| compound | symmetry | functional | result |
|---|---|---|---|
| B2C2Mo3Zr | Amm2 | the RPA on formation and cohesion (on r²SCAN's orbitals) | E_coh (RPA) 6.79 eV atom⁻¹ |
| BrCu4I3 | Pm | the RPA on formation and cohesion (on r²SCAN's orbitals) | E_coh (RPA) 2.54 eV atom⁻¹; RPA formation energy -0.33 eV atom⁻¹ |
| B3NiTi2 | R-3m | the RPA on formation and cohesion (on r²SCAN's orbitals) | E_coh (RPA) 5.78 eV atom⁻¹ |